Calculated properties

1. Ba2BiTaO6 [R-3], -1% biaxial strain in the (0001) plane: DFT (PBEsol) conduction-band effective mass 0.48 mₑ
2. AlGaAu6Cl12 [R-3m, #166]: DFT (PBEsol) heat of formation -0.21 eV per atom